## Li$_3$VS$_4$ (lithium vanadium sulfide) (space group Pmn2$_1$)
HSE results
computed bandgap energy: 2.65 eV

## KMn$_2$Cd$_2$P$_3$ (potassium manganese cadmium phosphide) (space group R-3m)
r²SCAN+rVV10 results
site magnetic moment (max.): 3.99 Bohr magnetons
μ$_{0M}$: 0.00 T
min(E$_{non}$-FM) − E$_{FM}$: -250.1 meV per magnetic atom

## BiF$_5$ (bismuth fluoride) (space group I4/m)
r²SCAN results
F$_2$ release energy: 1.19 eV per molecule
first-step weight loss due to F$_2$ release: 12.5 %

## Ta$_4$CrSiB$_2$ (space group I4/mcm), non-spin-polarized
GGA-PBE results
volume per atom: 13.3 A^3/atom

## Gd$_3$Re$_2$B$_{10}$ (gadolinium rhenium boride) (space group P2/m)
GGA-PBE results
magnetic moment per atom: 0.00 μB per atom

## NaLaMg$_2$Pb$_2$ intermetallic (space group P4/nmm)
r²SCAN results
formation energy: -0.46 eV atom⁻¹

## NaLi3Ag2S3 (space group Ama2)
GGA-PBE results
magnetic moment per atom: 0.00 μB per atom

## Mg2UN2 (space group P-3m1)
r²SCAN results
mass per unit volume: 7.97 g/cm³
E$_{hull}$ (compound itself excluded from the hull): 340 meV/atom
cohesive energy per atom: 4.46 eV atom⁻¹
total density of states (TDOS) at E$_F$: 0.18 per eV per atom